(11-20)-oriented rhombohedral MgHgZn2S4 surface in R3m, 3.9 Å thick film; DFT-HSE06; VBM depth below vacuum 6.83 eV
(010)-oriented monoclinic LiVF6 surface in C2/m, 10.8 Å thick film; DFT-PBEsol; VBM depth below vacuum 9.49 eV
β-As2Te3 in R-3m, 2D sheet, 1-layer slab; rVV10; VBM depth below vacuum 5.10 eV
(010)-oriented monoclinic Cs2AuCuSe2 surface in C2/m, 8.1 Å thick film; DFT-r2SCAN; VBM depth below vacuum 2.76 eV
SiS2, film, in (010) orientation,, ~12 Å thick, outermost S replaced by O; DFT-PBEsol; VBM depth below vacuum 6.92 eV
(010)-oriented monoclinic Sc2Te3 surface in C2/c, 6.1 Å thick film; DFT-HSE06; VBM depth below vacuum 5.30 eV
InAlO3, film, in (100) orientation,, about 10 Å thick, orientation given in the ordered crystal's axes, with selenium in place of the outermost oxygen; HISS; VBM depth below vacuum 6.67 eV
Ga4AlP4As in I-4m2, (100) surface, 7.8 Å film; DFT-PBEsol; VBM depth below vacuum 5.29 eV